Q: What does DFT (r2SCAN) give for SnTi<sub>2</sub>Zn (space group I4/mmm)?
A: The volume is 17 Å³/atom.

Task: estimate the HSE12s+SOC result for CuO<sub>2</sub>Sr (space group Cmmm).
Answer: volume 13 Å³/atom

Task: estimate the PET-OMAD-S (machine-learned potential) result for Ta3Mo (space group P21/m).
Answer: volume 17 Å³/atom

Q: What does DFT (r2SCAN) give for LaSnO2Br (space group Fmm2)?
A: The volume is 20 Å³/atom.

Task: estimate the SevenNet-0 (machine-learned potential) result for FePt<sub>5</sub> (space group P-62m).
Answer: volume 15 Å³/atom

Q: What does MACE-MPA-0 (machine-learned potential) give for Cu2CrSiSe4 (space group Fmm2)?
A: The volume is 22 Å³/atom.

Q: What does DFT (PBEsol) give for ordered Cd<sub>0.8</sub>Mg<sub>0.2</sub>S<sub>0.6</sub>Te<sub>0.4</sub> (space group Cm)?
A: The volume is 28 Å³/atom.

Q: What does PET-OMAD-S+D3(BJ) (machine-learned potential) give for Cu2HgGeTe2S2 (space group Pmn21)?
A: The volume is 23 Å³/atom.

Q: What does r2SCAN+D3(BJ) give for IrPt2S6 (space group C2/m)?
A: The volume is 19 Å³/atom.

Task: estimate the PET-OMat-S (machine-learned potential) result for BaCaPb (space group Pnma).
Answer: volume 40 Å³/atom

Q: What does DFT (PBEsol) give for V<sub>2</sub>W<sub>7</sub> (space group P-3m1)?
A: The volume is 15 Å³/atom.

Task: estimate the SG4 result for CrOs<sub>6</sub>W (space group P-3m1).
Answer: volume 14 Å³/atom

Q: What does DFT (PBEsol) give for ordered BaSi<sub>0.25</sub>Ge<sub>1.75</sub> (space group R3)?
A: The volume is 27 Å³/atom.

Task: estimate the DFT (PBEsol) result for Au4Ag3In2 (space group C2/m).
Answer: volume 18 Å³/atom

Task: estimate the PET-OMat-S (machine-learned potential) result for CCrMo<sub>2</sub>N<sub>2</sub> (space group P-6m2).
Answer: volume 10 Å³/atom

Task: estimate the SevenNet-l3i5 (machine-learned potential) result for Al<sub>2</sub>Ga<sub>2</sub>HgSb<sub>4</sub>Te (space group Pm).
Answer: volume 31 Å³/atom